| Formula | Symmetry | System | Method | Cell length a [Å] | Unit cell dimension b [Å] | c lattice constant [Å] | ⟨d_NN⟩ (dopant site, 4-fold coordination) [Å] | Relative variation of the volume per atom [%] |
|---|---|---|---|---|---|---|---|---|
| In3PAs2 | Pm, No. 6 | Fe_{In} (site 3 of 6), 4.17% Fe | r2SCAN meta-GGA | 7.369 | 4.254 | 10.43 | 2.428 | -1.106 |
| SnHgAg2Se2Te2 | Fmm2, No. 42 | Bi_{Sn}, 1 in 4 | r2SCAN meta-GGA | 8.787 | 8.986 | 12.71 | 2.893 | 1.058 |